Calculated properties

| Crystal | Space group | Case | Functional | Remark | low-field Hall coefficient R_0 for H ∥ a at T = 295 K [×10⁻¹⁰ m³/C] | Weak-field ordinary Hall constant at 295 K for a c-axis field (positive if hole-like) [×10⁻¹⁰ m³/C] | low-field ordinary Hall constant at 295 K, averaged over field directions (positive if hole-like) [×10⁻¹⁰ m³/C] |
|---|---|---|---|---|---|---|---|
| HfRuSi | P-62m | crystal structure from r2SCAN | LAK + Boltzmann transport with a constant relaxation time | the same calculation in r2SCAN missed its lab check on Hall coefficients for a constant mean free path; so anisotropic that a polycrystal's value can lie far from the mean | -0.395 | -9.25 | -3.35 |
| ε-titanium(II) hydride | I4/mmm | crystal structure from r2SCAN | HSE06 + Boltzmann transport with a constant relaxation time | the same calculation in r2SCAN missed its lab check on Hall coefficients for a constant mean free path | -4.04 | -9.24 | -5.77 |